Calculated properties

Q: What does r2SCAN+rVV10 give for a surface Si atom (bonded to 4 Ni and Si, and to O of the adsorbate; 0.1 Å above the adsorbate-free surface's top heavy atom; one of 2 alike) beside intact adsorbed Mo(CO)6 on clean NiSi(010) slab (Miller indices referred to the Pnma cell with b shortest) (adsorbed at a surface density of 0.89 × 10¹⁴ per cm²) (remark: the thin slab distorts; the surface is metastable, as it has a lower form; at best metastable, as a reacted form is lower; a bond of the surface opens)?
A: The shortest Si–Ni bond is 2.27 Å, the length of the longest silicon–nickel bond is 2.43 Å, the Si-Si bond distance is 2.56 Å and the distance from surface Si to the bonded O atom of the adsorbate is 1.71 Å.